First-principles data

Crystal	Theory	Interface dipole potential [eV]
Pnma Sb2S3(100) on F-43m InP(100)	r2SCAN+rVV10	-0.305